DFT-r2SCAN gives amorphous SiO2/HfO2 with a mixed-oxide dipole layer (75% Lu, 25% Gd) (remark: a learned potential made the glass) a threshold shift of -0.373 V, an added thickness of 2.47 Å and an energy per cation from its crystalline oxide of 0.120 eV.
DFT-r2SCAN gives amorphous SiO2/HfO2 with a mixed-oxide dipole layer (75% Gd, 25% Al) (remark: a learned potential made the glass) a threshold shift of -0.319 V, an added thickness of 2.50 Å and an energy per cation from its crystalline oxide of 0.027 eV.
DFT-r2SCAN gives amorphous SiO2/HfO2 with a mixed-oxide dipole layer (75% Lu, 25% Ho) (remark: a learned potential made the glass) a threshold shift of -0.136 V, an added thickness of 2.44 Å and an energy per cation from its crystalline oxide of 0.123 eV.
DFT-r2SCAN predicts that amorphous SiO2/HfO2 with a mixed-oxide dipole layer (50% Be, 50% Mg) (remark: a learned potential made the glass) has a threshold shift of -0.134 V, an added thickness of 1.30 Å and an energy per cation from its crystalline oxide of 0.289 eV.
DFT-r2SCAN predicts that amorphous SiO2/HfO2 with a mixed-oxide dipole layer (50% Dy, 50% Gd) (remark: a learned potential made the glass) has a threshold shift of -0.397 V, an added thickness of 2.57 Å and an energy per cation from its crystalline oxide of -0.126 eV.
DFT-r2SCAN gives amorphous SiO2/HfO2 with a mixed-oxide dipole layer (50% C, 50% Cs) (remark: a learned potential made the glass) a threshold shift of -1.36 V, an added thickness of 3.70 Å and an energy per cation from its crystalline oxide of -1.33 eV.
DFT-r2SCAN predicts that amorphous SiO2/HfO2 with an oxide layer of 75% Al and 25% Ga (remark: a learned potential made the glass) has a threshold shift of 0.193 V, an added thickness of 1.98 Å and an energy per cation from its crystalline oxide of 0.378 eV.
DFT-r2SCAN predicts that amorphous SiO2/HfO2 with a mixed-oxide dipole layer (75% Ta, 25% W) (remark: a learned potential made the glass) has a threshold shift of -0.271 V, an added thickness of 3.59 Å and an energy per cation from its crystalline oxide of 0.183 eV.
DFT-r2SCAN predicts that amorphous SiO2/HfO2 with an oxide layer of Eu (remark: a learned potential made the glass) has a threshold shift of -0.406 V, an added thickness of 2.74 Å and an energy per cation from its crystalline oxide of -0.156 eV.
DFT-r2SCAN predicts that amorphous SiO2/HfO2 with a mixed-oxide dipole layer (50% Ba, 50% Ho) (remark: a learned potential made the glass) has a threshold shift of -0.842 V, an added thickness of 2.82 Å and an energy per cation from its crystalline oxide of -0.800 eV.
DFT-r2SCAN gives an amorphous SiO2/HfO2 stack with a layer of boron oxide (remark: a learned potential made the glass) a threshold shift of -0.070 V, an added thickness of 2.22 Å and an energy per cation from its crystalline oxide of 0.133 eV.
DFT-r2SCAN gives amorphous SiO2/HfO2 with a mixed-oxide dipole layer (75% Gd, 25% La) (remark: a learned potential made the glass) a threshold shift of -0.603 V, an added thickness of 2.72 Å and an energy per cation from its crystalline oxide of -0.245 eV.
DFT-r2SCAN predicts that amorphous SiO2/HfO2 with a mixed-oxide dipole layer (50% In, 50% Mg) (remark: a learned potential made the glass) has a threshold shift of -0.242 V, an added thickness of 1.93 Å and an energy per cation from its crystalline oxide of 0.207 eV.
DFT-r2SCAN gives amorphous SiO2/HfO2 with a mixed-oxide dipole layer (50% Be, 50% Ta) (remark: a learned potential made the glass) a threshold shift of 0.034 V, an added thickness of 2.18 Å and an energy per cation from its crystalline oxide of 0.367 eV.
DFT-r2SCAN predicts that amorphous SiO2/HfO2 with an oxide layer of Ra (remark: a learned potential made the glass) has a threshold shift of -1.06 V, an added thickness of 3.66 Å and an energy per cation from its crystalline oxide of -1.32 eV.
DFT-r2SCAN gives amorphous SiO2/HfO2 with a mixed-oxide dipole layer (75% Ti, 25% Cs) (remark: a learned potential made the glass) a threshold shift of -0.585 V, an added thickness of 2.82 Å and an energy per cation from its crystalline oxide of -0.609 eV.
DFT-r2SCAN predicts that amorphous SiO2/HfO2 with an oxide layer of 75% B and 25% Lu (remark: a learned potential made the glass) has a threshold shift of -0.133 V, an added thickness of 2.23 Å and an energy per cation from its crystalline oxide of 0.107 eV.
DFT-r2SCAN gives amorphous SiO2/HfO2 with an oxide layer of 50% Pa and 50% Ta (remark: a learned potential made the glass) a threshold shift of -0.125 V, an added thickness of 3.33 Å and an energy per cation from its crystalline oxide of 0.191 eV.